First-principles data

bare W(110), reaction [C4H9S]* + SiH3(NiPr2) → NiPr2* + [C4H9S]SiH3 (SiH3(NiPr2) = (diisopropylamino)silane) at a full inhibitor layer of butanethiol (bound by BuSH → C4H9S* + ½ H2; 6.1 per nm²), 1.48 nm² cell, gas at 10 Pa; transition-state theory on rev-vdW-DF2//r²SCAN+rVV10 (remark: not checked against measurements; from a constrained structure, not a true saddle; with estimated vibrations); log10 of the rate constant of the reaction from the adsorbed state in s⁻¹ (250 °C) -63.9
bare (100) face of TiN, reaction Hf(OtBu)4 → C16H35HfO4* + H* (by C-H scission, with the H going to the surface's N; Hf(OtBu)4 = tetrakis(tert-butoxo)hafnium), 1.78 nm² cell, gas at 10 Pa; transition-state theory on rev-vdW-DF2//r²SCAN+rVV10 (remark: this method missed its lab check on sticking probabilities); log10 of the rate constant of the reaction from the adsorbed state in s⁻¹ (250 °C) 1.0
La₂O₃(0001) (hexagonal, hydroxylated, 10.0 OH/nm²), reaction MoO2Cl2 → MoO2Cl* + Cl* at a full inhibitor layer of aniline (bound by aniline + OH* → C6H6N* + H2O; 3.3 per nm²), less one molecule per cell,, 1.20 nm² cell, gas at 10 Pa; transition-state theory on rev-vdW-DF2//r²SCAN+rVV10 (remark: not checked against measurements; from a constrained structure, not a true saddle; the slab has a lower form; the surface has many forms, and lower ones may exist; with estimated vibrations); log10 of the rate constant of the reaction from the adsorbed state in s⁻¹ (400 °C) 11.6
bare Ru(0001), reaction Ru(tmm)(CO)3 → Ru(tmm)(CO)3* (between the inhibitors; Ru(tmm)(CO)3 = tricarbonyl(trimethylenemethane)ruthenium) at a full inhibitor layer of FC6H4NH2 (bound by FC6H4NH2 → C6H5NF* + ½ H2; 2.5 per nm²), less one molecule per cell,, 1.57 nm² cell, gas at 10 Pa; transition-state theory on optB88-vdW//r²SCAN+rVV10 (remark: not checked against measurements; from a constrained structure, not a true saddle; the top may be a constrained point on the way into the layer; with estimated vibrations); log10 of the rate constant of the reaction from the adsorbed state in s⁻¹ (250 °C) 9.3
non-crystalline Si₃N₄ with 4.3 surface NH₂ and 4.3 surface NH per square nanometer, reaction Ru(tmm)(CO)3 → Ru(tmm)(CO)2* + CO (Ru(tmm)(CO)3 = tricarbonyl(trimethylenemethane)ruthenium) at a full inhibitor layer of pinacolborane (bound by HBpin + H* → BC6H12O2* + H2; 1.7 per nm²), 1.16 nm² cell, gas at 10 Pa; transition-state theory on ωB97M-V//r²SCAN+rVV10 (remark: not checked against measurements; from a constrained structure, not a true saddle; its edge-sharing tetrahedra may be unusually reactive; one patch of a glass that a learned potential made; the constraint may raise the top; the slab has a lower form; with estimated vibrations); log10 of the rate constant of the reaction from the adsorbed state in s⁻¹ (250 °C) -13.7
Cu₂O(100) with a bridging OH density of 5.6 nm⁻², as a model of the native oxide on Cu, reaction [C2H5O]* + HfCl4 → Cl* + [C2H5O]HfCl3 at a full inhibitor layer of ethanol (bound by EtOH + OH* → C2H5O* + H2O; 5.6 per nm²), less one molecule per cell,, 1.43 nm² cell, gas at 10 Pa; transition-state theory on rev-vdW-DF2//r²SCAN+rVV10 (remark: not checked against measurements; from a constrained structure, not a true saddle; the top may be a constrained point on the way into the layer; with estimated vibrations); log10 of the rate constant of the reaction from the adsorbed state in s⁻¹ (250 °C) 4.7
a-HfO₂ with an OH site density of 6.7 sites/nm², reaction O-[C2H6ClSi]* + HfCl4 → O-HfCl3* + [C2H6ClSi]Cl at a full inhibitor layer of dichlorodimethylsilane (bound by SiMe2Cl2 + H* → SiC2H6Cl* + HCl; 3.3 per nm²), less one molecule per cell,, 1.19 nm² cell, gas at 10 Pa; transition-state theory on ωB97M-V//r²SCAN+rVV10 (remark: not checked against measurements; an unconfirmed saddle; one patch of a glass that a learned potential made; with estimated vibrations); log10 of the rate constant of the reaction from the adsorbed state in s⁻¹ (250 °C) -6.2
wurtzite CoO(0001) with 5.7 bridging OH per nm² (a model of cobalt's native oxide), reaction O-H* + MoO2Cl2 → O-MoO2Cl* + HCl at a full inhibitor layer of acetylacetone (enol) (bound by Hacac + OH* → C5H7O2* + H2O; 2.8 per nm²), 1.40 nm² cell, gas at 10 Pa; transition-state theory on HSE06-D3(BJ)//r²SCAN+rVV10 (remark: not checked against measurements; from a constrained structure, not a true saddle; its electronic state is in doubt; the top may be a constrained point on the way into the layer; the true top may be higher; with estimated vibrations); log10 of the rate constant of the reaction from the adsorbed state in s⁻¹ (400 °C) -4.6; log10 of the reaction probability per collision (400 °C) -4.5
a-SiO₂ with an OH site density of 4.1 sites/nm², reaction Ru(tmm)(CO)3 → Ru(tmm)(CO)2* + CO (Ru(tmm)(CO)3 = tricarbonyl(trimethylenemethane)ruthenium) at a full inhibitor layer of phenylphosphonic acid (bound by PhPO3H2 + OH* → PC6H6O3* + H2O; 3.4 per nm²), 1.45 nm² cell, gas at 10 Pa; transition-state theory on optB88-vdW//r²SCAN+rVV10 (remark: not checked against measurements; from a constrained structure, not a true saddle; one patch of a glass that a learned potential made; the slab has a lower form; with estimated vibrations); log10 of the rate constant of the reaction from the adsorbed state in s⁻¹ (250 °C) -49.0
(NH₂ + H)/Si(100)-(2×1) (1 NH₂ and 1 H per dimer, all NH₂ on the same side of the row), reaction Si-H* + MoOCl4 → Si-Cl* + MoHOCl3, 1.18 nm² cell, gas at 10 Pa; transition-state theory on optB88-vdW//r²SCAN+rVV10 (remark: r2SCAN+rVV10 missed its lab check on sticking probabilities; an electron probably moves on adsorption; with estimated vibrations); log10 of the rate constant of the reaction from the adsorbed state in s⁻¹ (250 °C) 5.2
a-Al₂O₃ with an OH site density of 7.2 sites/nm², reaction O-[C6H12BO2]* + MoO2Cl2 → O-MoOCl2(O[C6H12BO2])* at a full inhibitor layer of pinacolborane (bound by HBpin + H* → BC6H12O2* + H2; 2.7 per nm²), less one molecule per cell,, 1.11 nm² cell, gas at 10 Pa; transition-state theory on HSE06-D3(BJ)//r²SCAN+rVV10 (remark: not checked against measurements; one patch of a glass that a learned potential made; the slab has a lower form; with estimated vibrations); log10 of the rate constant of the reaction from the adsorbed state in s⁻¹ (400 °C) -4.8
bare Mo(110), reaction Si(OH)(OtBu)3 → Si(OH)(OtBu)2* + OtBu* (Si(OH)(OtBu)3 = tris(tert-butoxy)(hydroxy)silane) at a full inhibitor layer of butanethiol (bound by BuSH → C4H9S* + ½ H2; 5.9 per nm²), 1.54 nm² cell, gas at 10 Pa; transition-state theory on optB88-vdW//r²SCAN+rVV10 (remark: not checked against measurements; a structure isn't fully relaxed; a surface atom is drawn up, over an unknown barrier; from a constrained structure, not a true saddle; with estimated vibrations); log10 of the rate constant of the reaction from the adsorbed state in s⁻¹ (250 °C) -85.9
bare Cu(111), reaction Ru(EtCp)2 → Ru(EtCp)* + EtCp* (Ru(EtCp)2 = bis(ethylcyclopentadienyl)ruthenium) at a full inhibitor layer of butylsilane (bound by SiH3(nBu) → SiC4H11* + ½ H2; 6.1 per nm²), 1.48 nm² cell, gas at 10 Pa; transition-state theory on rev-vdW-DF2//r²SCAN+rVV10 (remark: not checked against measurements; a surface atom is drawn up, over an unknown barrier; from a constrained structure, not a true saddle; its electronic state is in doubt; with estimated vibrations); log10 of the rate constant of the reaction from the adsorbed state in s⁻¹ (250 °C) -35.6
distorted cubic TaN(100), bare, reaction hexyne → C6H10* (in which its C bonds to the surface's N; hexyne = 3-hexyne), 1.54 nm² cell, gas at 10 Pa; transition-state theory on rev-vdW-DF2//r²SCAN+rVV10 (remark: this method missed its lab check on sticking probabilities; a structure isn't fully relaxed; its electronic state is in doubt; the ideal slab's distortion is peculiar to this cell; with estimated vibrations); log10 of the rate constant of the reaction from the adsorbed state in s⁻¹ (250 °C) -0.7
Co (0001), bare, reaction CoCp(CO)2 → Co(CO)2* + C5H5* (CoCp(CO)2 = dicarbonyl(cyclopentadienyl)cobalt) at a full inhibitor layer of (dimethylamino)trimethylsilane (bound by SiMe3(NMe2) → SiC5H14N* + ½ H2; 2.0 per nm²), less one molecule per cell,, 1.47 nm² cell, gas at 10 Pa; transition-state theory on optB88-vdW//r²SCAN+rVV10 (remark: not checked against measurements; from a constrained structure, not a true saddle; other bonds change too; with estimated vibrations); log10 of the rate constant of the reaction from the adsorbed state in s⁻¹ (250 °C) 1.4